Calculated properties

Q: What does SevenNet-0 (machine-learned potential) give for Al₄AgCu₃Mg₄ in P2/m?
A: The ΔHf is -0.20 eV per atom.

Task: estimate the DFT-LDA result for Ta2W3 in R-3m.
Answer: atomic volume 16.1 Å^3/atom

Q: What does DFT-LDA give for Al₂Cu₂NiRhTa₂ in P4̄m2?
A: The atomic volume is 13.5 Å^3/atom.

Task: estimate the BEEF-vdW result for Zr₄S₅Se₃ in Pm.
Answer: calculated min. direct gap 0.748 eV

Q: What does SCAN give for Ba₃As₅PN₈O₆ in P1 (remark: doubtful: it includes the strain energy of another functional's geometry)?
A: The ΔHf is -1.14 eV per atom.

Task: estimate the DFT-LDA result for TiHf₂Te₆ in C2/m.
Answer: calculated band gap 0.00 eV

Q: What does DFT (PBEsol) give for In₆As₅Sb in P3m1?
A: The G_Hill is 23.72 GPa, the E_Hill is 61.86 GPa, the elastic modulus C11 is 85.59 GPa, the elastic modulus C12 is 40.26 GPa, the elastic modulus C13 is 29.59 GPa and the elastic modulus C33 is 103.3 GPa.

Task: estimate the DFT (PBEsol) result for TaCsF₃ in Pm3̄m.
Answer: atomic volume 16.2 Å^3/atom

Task: estimate the r2SCAN meta-GGA result for CdAg₅Sr in I4̄m2 (lattice parameters set to SrAg₅In values).
Answer: ⟨dNN⟩ 2.848 angstrom and mean distance between the cadmium site and the 10 closest atoms 2.940 angstrom

Task: estimate the HSE06 hybrid DFT result for AlNaS₂ in I4̄2d.
Answer: calculated min. direct gap 4.768 eV

Task: estimate the r2SCAN meta-GGA result for Si₃Ge₂Sn in I4̄m2 (pressure: 2 GPa) (remark: without LO-TO splitting).
Answer: highest optical phonon frequency at Γ 473 cm-1

Task: estimate the r2SCAN meta-GGA result for ZnGeO3 in Amm2 (+2% uniaxial strain along [010]).
Answer: strain energy per atom 3.649 meV per atom and tension-positive uniaxial stress 4.152 GPa